Calculated properties

MoReS4 in C2/m, sheet, 3 layers; PBE+D3(BJ); work function: 4.44 eV